When a Zn atom (bonded to 4 O; to 5 O without the defect; 3.80 Å from the defect) at interstitial H (charge -1; as a hydroxyl; nearest metals Zn at 2.4 Å, Zn at 2.4 Å, In at 2.6 Å, In at 2.7 Å and Zn at 2.7 Å) in amorphous In-Zn oxide (In:Zn = 1:2) is calculated with HSE06 on r2SCAN geometries (remark: such values missed their lab check; a learned potential made the glass; it may ionize in a larger cell; metals trap two of the electrons, and in HSE06 such forms are almost never as stable as charge +1; includes a lasting rearrangement of the glass), the quadrupole coupling C_Q of ⁶⁷Zn is 24.1 MHz.

We ran LAK on r2SCAN geometries on a Zn atom (bonded to 4 O; 2.58 Å from the defect) at interstitial H (charge -1; as a hydroxyl; nearest metals Zn at 2.5 Å, Zn at 2.5 Å, Zn at 2.6 Å, Zn at 2.6 Å and Zn at 2.9 Å) in amorphous Ga-Zn oxide (Ga:Zn = 1:5) (remark: such values missed their lab check; a learned potential made the glass; it may ionize in a larger cell; metals trap two of the electrons, and in HSE06 such forms are almost never as stable as charge +1; includes a lasting rearrangement of the glass; the sign means little, as η is near 1) and found that its quadrupole coupling C_Q of ⁶⁷Zn is -21.2 MHz.